{"formula": "aluminium chloride (AlCl3)", "sg": "R-3, no. 148", "case": "two-dimensional crystal, 3 layers", "xc": "rVV10", "remark": "doubtful", "hole effective mass mh* harmonically averaged over directions [m_0]": 2.142}
{"formula": "Ba2SiSe3S", "sg": "P21", "xc": "DFT (r2SCAN)", "remark": "doubtful", "hole effective mass mh* harmonically averaged over directions [m_0]": 0.973}
{"formula": "Cs2MnBr6", "sg": "Fm-3m, no. 225", "xc": "EV93", "remark": "doubtful", "hole effective mass mh* harmonically averaged over directions [m_0]": 1.763}
{"formula": "sodium hexachlorozirconate (Na2ZrCl6)", "sg": "R-3, no. 148", "case": "two-dimensional crystal, 2 layers", "xc": "rVV10", "hole effective mass mh* harmonically averaged over directions [m_0]": 4.769}
{"formula": "yttrium bromide (YBr3)", "sg": "R-3, no. 148", "case": "two-dimensional crystal, 4 layers", "xc": "rVV10", "hole effective mass mh* harmonically averaged over directions [m_0]": 5.269}
{"formula": "AgCd2AlS4", "sg": "I-42m, no. 121", "xc": "DFT (PBEsol)", "remark": "doubtful", "hole effective mass mh* harmonically averaged over directions [m_0]": 0.670}
{"formula": "NaLiTiF6", "sg": "P312, no. 149", "xc": "DFT (r2SCAN)", "remark": "doubtful", "hole effective mass mh* harmonically averaged over directions [m_0]": 3.401}
{"formula": "Ca2PbI6", "sg": "P-31m", "case": "sheet, 1 layer", "xc": "rVV10", "hole effective mass mh* harmonically averaged over directions [m_0]": 1.395}
{"formula": "Sr3CaS4", "sg": "P4/mmm, no. 123", "xc": "vdW-DF2", "hole effective mass mh* harmonically averaged over directions [m_0]": 0.540}
{"formula": "bismuth sulfobromide (BiSBr)", "sg": "P21/m, no. 11", "case": "two-dimensional crystal, 5 layers", "xc": "r2SCAN+D3(BJ)", "hole effective mass mh* harmonically averaged over directions [m_0]": 1.591}
{"formula": "Sr2LaTaO6", "sg": "C2/m, no. 12", "xc": "SCAN", "hole effective mass mh* harmonically averaged over directions [m_0]": 3.304}
{"formula": "Ag2InGaSeTe3", "sg": "P1, no. 1", "xc": "MS0", "hole effective mass mh* harmonically averaged over directions [m_0]": 0.120, "alloy formation enthalpy from the C2 parent compounds Ag2Ga2SeTe3 and Ag2In2SeTe3 [meV atom⁻¹]": 1.869}
{"formula": "Mg4Zn4SeTe7", "sg": "Pmm2, no. 25", "xc": "DFT (r2SCAN)", "hole effective mass mh* harmonically averaged over directions [m_0]": 0.368, "isotropic shear modulus μ (Hill approximation) [GPa]": 18.32, "Young's modulus (Voigt–Reuss–Hill average) [GPa]": 48.27, "alloy formation enthalpy from the Pmm2 parent compounds Mg8SeTe7 and Zn8SeTe7 [meV atom⁻¹]": 18.79, "isotropic Poisson ratio (VRH)": 0.318, "isotropic aggregate VP [km s⁻¹]": 3.875}
{"formula": "Ag3Zn6GaB2O12", "sg": "I222, no. 23", "xc": "DFT (r2SCAN)", "remark": "doubtful", "hole effective mass mh* harmonically averaged over directions [m_0]": 3.400}
{"formula": "LaGaAl2O6", "sg": "P-1, no. 2", "xc": "rMS-RPBEl", "remark": "doubtful", "hole effective mass mh* harmonically averaged over directions [m_0]": 1.173}
{"formula": "InGaAl2O6", "sg": "C2/c", "xc": "DFT (r2SCAN)", "hole effective mass mh* harmonically averaged over directions [m_0]": 1.205}